Formula	Case	Method	Remark	Result
hydroxylated (-111) surface of monoclinic HfO2 with 2.3 terminal and 2.3 bridging OH groups per nm²	Si atom (bonded to 3 H and N; one of 2 alike) of intact adsorbed trisilylamine, coverage 0.76 × 10¹⁴ cm⁻²	HSE06 ΔSCF on r2SCAN+rVV10 geometries	its lab check passed, but had no case like this	EB(Si 2p3/2) (adsorbate-free surface E_vac = 0, calibrated to one experimental line) 105.55 eV
dehydrated a-SiO2 (strained, exposed Si sites, 1.4 free OH nm⁻²)	surface Si atom (bonded to 3 O, and to C of the adsorbate; 1.2 Å below the adsorbate-free surface's top heavy atom) beside reacted C2H4 (inserted into a surface Si-O bond), coverage 0.69 × 10¹⁴ cm⁻²	r2SCAN ΔSCF on r2SCAN+rVV10 geometries	its lab check passed, but had no case like this; one small patch, and a learned potential made the glass; the surface is metastable, as it has a lower form; other products may be lower	EB(Si 2p3/2) (adsorbate-free surface E_vac = 0, calibrated to one experimental line) 108.42 eV; Si 2p3/2 binding energy shift relative to the substrate peak -0.39 eV; initial-state contribution to the substrate-referenced silicon 2p3/2 binding-energy shift -0.29 eV; final-state component of the Si 2p3/2 CLS (referenced to the substrate line) -0.10 eV
bare CoSi2(111), ending in a Si-Co-Si trilayer	surface Si atom (bonded to H, 3 Co and 3 Si; 0.1 Å below the adsorbate-free surface's top heavy atom) beside reacted SiH3(NiPr2) (split into C6H16NSi (on Co and Si) and H (on Co and Si)), coverage 0.91 per nm²	r2SCAN ΔSCF on r2SCAN+rVV10 geometries	its lab check passed, but had no case like this; other products may be lower	silicon 2p3/2 electron binding energy below the Fermi level after calibration against a single experimental peak 99.10 eV; Si 2p3/2 binding energy shift relative to the substrate peak -0.29 eV; initial-state contribution to the substrate-referenced silicon 2p3/2 binding-energy shift -0.15 eV; final-state component of the Si 2p3/2 CLS (referenced to the substrate line) -0.14 eV
bare C54-TiSi2(001)	surface Si atom (bonded to 2 Si and 4 Ti, and to Ta of the adsorbate; 0.1 Å below the adsorbate-free surface's top heavy atom) beside reacted Ta(NMe2)5 (split into C8H24N4Ta (on Si and Ti) and C2H6N (on Ti)), coverage 0.64 per nm²	RPBE ΔSCF on r2SCAN+rVV10 geometries	its lab check passed, but had no case like this; the thin slab distorts; the surface is metastable, as it has a lower form; other products may be lower	silicon 2p3/2 electron binding energy below the Fermi level after calibration against a single experimental peak 98.95 eV; Si 2p3/2 binding energy shift relative to the substrate peak -0.13 eV
bare (010) surface of NiSi (space group Pnma, b < a and b < c)	surface Si atom (bonded to 4 Ni and Si, and to Cl of the adsorbate; level with the adsorbate-free surface's top heavy atom) beside intact adsorbed WOCl4, coverage 0.89 × 10¹⁴ cm⁻²	r2SCAN ΔSCF on r2SCAN+rVV10 geometries	its lab check passed, but had no case like this; the thin slab distorts; the surface is metastable, as it has a lower form; at best metastable, as a reacted form is lower	silicon 2p3/2 electron binding energy below the Fermi level after calibration against a single experimental peak 99.86 eV; Si 2p3/2 binding energy shift relative to the substrate peak 0.29 eV; initial-state contribution to the substrate-referenced silicon 2p3/2 binding-energy shift 0.22 eV; final-state component of the Si 2p3/2 CLS (referenced to the substrate line) 0.07 eV
amorphous Al2O3 with a surface OH density of 7.2 nm⁻²	Si atom (bonded to 3 H and N) of intact adsorbed SiH3(NEt2), coverage 0.90 × 10¹⁴ cm⁻²	r2SCAN ΔSCF on r2SCAN+rVV10 geometries	its lab check passed, but had no case like this; one small patch, and a learned potential made the glass; the surface is metastable, as it has a lower form	EB(Si 2p3/2) (adsorbate-free surface E_vac = 0, calibrated to one experimental line) 106.76 eV
Si(100)-(2×1), with one OH and one H on each dimer, and every OH on the same side of the row	surface Si atom (bonded to 3 Si, and to Ru of the adsorbate; 3.0 Å below the adsorbate-free surface's top heavy atom) beside reacted RuO4 (split into O2Ru (on Si) and 2 × O (on Si)), coverage 0.85 per nm²	HSE06 ΔSCF on r2SCAN+rVV10 geometries	its lab check passed, but had no case like this; other products may be lower	EB(Si 2p3/2) (adsorbate-free surface E_vac = 0, calibrated to one experimental line) 102.87 eV; Si 2p3/2 binding energy shift relative to the substrate peak -0.81 eV
Ru(0001)-p(2×2)-O (θ = 1/4, hcp sites)	Si atom (bonded to 2 C and 2 Cl) of intact adsorbed SiMe2Cl2, coverage 0.99 × 10¹⁴ cm⁻²	r2SCAN ΔSCF on r2SCAN+rVV10 geometries	its lab check passed, but had no case like this; at best metastable, as a reacted form is lower	silicon 2p3/2 electron binding energy below the Fermi level after calibration against a single experimental peak 101.98 eV